First-principles data

## La2GeBr2 (space group No. 166), 2D sheet, 2-layer
rev-vdW-DF2 results
electron affinity: 4.47 eV

## Al7GaP4As4 (space group No. 25), neutral P vacancy defect (Vac_P) (next to 3 Al and 1 Ga), cell size N_atoms = 32
LDA results
remark: doubtful
net spin moment of the cell: 0.309 μB
largest spin moment on one atom: 0.065 μB